First-principles data

yttrium lutetium tantalum oxide (YLuTa2O8) in P2, ε_biax = -2.4% in the (010) plane by SCAN → effective mass of electrons 1.74 m0
TaO2H in P4/mmm by DFT-PBEsol → effective mass of electrons 0.44 m0